DFT results

| crystal | space group | system | method | true tensile stress at 13.7% strain [GPa] | true tensile stress at 15% strain [GPa] | true tensile stress at 17.5% strain [GPa] |
|---|---|---|---|---|---|---|
| W | Im-3m | ordered alloy with Al on 1 of 16 W sites, neutral W15Al cell of symmetry Pm-3m, in tension along [100], other stresses relaxed | PBEsol | 25.7 | 25.6 | 23.8 |